Within PBEsol, a single Cu adatom at a B step (with a triangular microfacet), with Si in every second site of its edge, of Cu(111) (remark: the same calculation in r2SCAN+rVV10 missed its lab check on barriers; the added element's arrangement is assumed) is found to have a hopping activation energy on the upper side of the step, on the terrace of 0.106 eV, an energy barrier for hops parallel to the step, at its lower edge of 0.519 eV, a step-descent barrier by hopping, from the upper step edge of 0.346 eV, an Ehrlich–Schwöbel barrier via hopping (saddle-point energy at the step minus that on the terrace) of 0.297 eV, a push-out barrier for step descent, from the upper edge of 0.188 eV and an EES (exchange), descent saddle relative to terrace saddle of 0.138 eV. Within r²SCAN+rVV10, an isolated Ru adatom at the A-type step (square microfacet) of Ru(0001), with every third edge site occupied by Cu (remark: this method missed its lab check on barriers; the program warned about an electronic state; the slab's magnetism may be an artefact; the added element's arrangement is assumed) is found to have a hopping activation energy on the upper side of the step, on the terrace of 0.663 eV, an Ehrlich–Schwöbel barrier via hopping (saddle-point energy at the step minus that on the terrace) of 0.580 eV and an EES (exchange), descent saddle relative to terrace saddle of 0.138 eV. Within PBEsol, an isolated Mo adatom at a close-packed step edge of Ir(100) (remark: the same calculation in r2SCAN+rVV10 missed its lab check on barriers) is found to have a hopping activation energy on the upper side of the step, on the terrace of 1.374 eV, an energy barrier for hops parallel to the step, at its lower edge of 1.175 eV, a step-descent barrier by hopping, from the upper step edge of 1.948 eV, an Ehrlich–Schwöbel barrier via hopping (saddle-point energy at the step minus that on the terrace) of 0.795 eV, a push-out barrier for step descent, from the upper edge of 1.203 eV and an EES (exchange), descent saddle relative to terrace saddle of 0.051 eV. Rh/Rh(111), single adatom at an A-type step with alternating Rh and Ag edge atoms was studied in PBEsol (remark: the same calculation in r2SCAN+rVV10 missed its lab check on barriers; the adatom is metastable, as it's lower once it enters or rearranges the surface; the added element's arrangement is assumed), where its hopping activation energy on the upper side of the step, on the terrace equals 0.207 eV, its energy barrier for hops parallel to the step, at its lower edge equals 0.798 eV, its step-descent barrier by hopping, from the upper step edge equals 1.372 eV, its Ehrlich–Schwöbel barrier via hopping (saddle-point energy at the step minus that on the terrace) equals 1.130 eV, its push-out barrier for step descent, from the upper edge equals 0.386 eV and its EES (exchange), descent saddle relative to terrace saddle equals 0.144 eV.